Computed values

Stillinger-Weber (force field) gives a sheet of WSSe (-0.75% uniaxial strain along a shortest lattice vector) an energy relative to the unstrained cell of 0.636 meV/atom and a uniaxial stress, positive in tension of -0.921 N/m.
PET-OMat-S (machine-learned potential) gives NbWAs2P2 (No. 8) (uniaxial strain ε = +3% along [001]) an energy relative to the unstrained cell of 9.430 meV/atom and a uniaxial stress, positive in tension of 6.234 GPa.
DFT-PBEsol gives YSc2InN4 (P4mm) (-0.75% biaxial strain in the (001) plane) an energy relative to the unstrained cell of 1.540 meV/atom and a mean in-plane stress, positive in tension of -2.596 GPa.
DFT-PBE gives 2H-AlP (uniaxial strain ε = +1% along [1-100]) an energy relative to the unstrained cell of 0.806 meV/atom and a uniaxial stress, positive in tension of 1.240 GPa.